First-principles data

Ni₂TiSb in Fm3̄m by r²SCAN → net spin moment 0.00 Bohr magnetons per atom
Al₂Ti₃Se₈Br₂ in R3̄m by r2SCAN+rVV10 → net spin moment 0.00 Bohr magnetons per atom
Sr4Pb3Cu2S8 in C2/m by r²SCAN → net spin moment 0.00 Bohr magnetons per atom
Na₂BeO₂ in Ibam by r²SCAN → net spin moment 0.00 Bohr magnetons per atom
CeFeGe2 in Immm by r²SCAN → net spin moment 0.00 Bohr magnetons per atom
AgBi2O6 in P42/mnm by GGA-PBEsol (remark: the magnetic order is undecided) → net spin moment 0.05 Bohr magnetons per atom
Bi₂Sb₂Te₃ in R3̄m by r2SCAN+rVV10 → net spin moment 0.00 Bohr magnetons per atom
Mn₃O₂(TeO₃)₂ in C2/m by r2SCAN+U+rVV10 (remark: the magnetic order is undecided) → net spin moment 0.23 Bohr magnetons per atom